Q: What does PBE give for CuInAl4S8 (R3m) (-1.5% biaxial strain in the (11-20) plane, other dimensions held)?
A: The ⟨d$_{NN}$⟩ is 2.319 Å, the shortest center-to-vertex distance in the Al coordination polyhedron is 2.290 Å and the longest Al bond length in the first coordination shell is 2.541 Å.

Q: What does PBE give for AlGa$_{3}$N$_{4}$ (Cm) ((001)-plane biaxial strain: +2%, cell clamped out of plane)?
A: The ⟨d$_{NN}$⟩ is 1.959 Å, the shortest center-to-vertex distance in the Al coordination polyhedron is 1.924 Å and the longest Al bond length in the first coordination shell is 1.950 Å.

Task: estimate the PBEsol result for VMnP$_{2}$ (P-3m1) (in the MnVAs$_{2}$ lattice).
Answer: ⟨d$_{NN}$⟩ 2.451 Å and average of the 6 shortest interatomic distances from the P site 2.463 Å

Q: What does LDA give for SnCd$_{2}$GeO$_{6}$ (R3) (in the Zn$_{2}$SnGeO$_{6}$ lattice)?
A: The ⟨d$_{NN}$⟩ is 1.909 Å.

Task: estimate the r2SCAN result for Cs$_{2}$Te$_{3}$ (Cmc2$_{1}$) (strained +1.5% in shear between [100] and [010]).
Answer: ⟨d$_{NN}$⟩ 3.222 Å, shortest center-to-vertex distance in the Cs coordination polyhedron 3.841 Å and longest Cs bond length in the first coordination shell 4.155 Å

Task: estimate the rVV10 result for iron(II) selenide (FeSe) (P4/nmm) (in the FeTe lattice).
Answer: ⟨d$_{NN}$⟩ 2.328 Å and average of the 4 shortest interatomic distances from the Se site 2.328 Å

Q: What does r2SCAN give for InNbTe4 (Imma, orthorhombic) (lattice fixed to that of BiNbTe4)?
A: The ⟨d$_{NN}$⟩ is 2.850 Å and the average of the 6 shortest interatomic distances from the In site is 3.031 Å.

Task: estimate the PBEsol result for GeSi$_{2}$N$_{4}$ (Pm) ((100)-plane biaxial strain: -3%, cell clamped out of plane).
Answer: ⟨d$_{NN}$⟩ 1.724 Å, shortest center-to-vertex distance in the N coordination polyhedron 1.694 Å and longest N bond length in the first coordination shell 1.806 Å